Calculations on trigonal Al2InN4Sc in P3m1 with GW (G0W0 from HSE06) yield a calculated E_gap of 3.05 eV.
With HSE03, we obtain for Ge in P6/mmm a calculated E_gap of 0.00 eV.
With hybrid DFT (HSE06), we obtain for tetragonal Ag2LaS4Y in I-4m2 an atomic volume of 23.9 Å³ per atom.
Calculations on trigonal As4Cu2Mg2Sr3 in P-3m1 with WC (remark: doubtful: it includes the strain energy of another functional's geometry) yield a formation energy from the elements of -0.93 eV atom⁻¹.
Calculations on orthorhombic AuRbTe2Zn in Cmme with hybrid DFT (HSE06) yield an a of 6.594 Å, a b-axis lattice constant of 14.56 Å, a length of lattice vector c of 7.168 Å, a D_calc of 5.818 g cm⁻³, a mean NN distance of 2.882 Å and a minimum first-shell coordination distance d_min of Au of 2.593 Å.
With DFT (PBEsol), we obtain for orthorhombic ClCs2I3Mg in Immm a conduction-band effective mass of 0.41 m₀.
Calculations on MgCo2 in Fd-3m with DFT (PBEsol) yield a formation energy from the elements of 0.03 eV atom⁻¹.
With PBEsol+DMFT, we obtain for cubic Ni7Re in Fm-3m a largest long-lived d-shell local moment in the paramagnetic state of 0.477 μ_B, a highest instantaneous on-site magnetic moment of the d electrons of 1.046 μ_B and a mass enhancement m*/m of 1.659.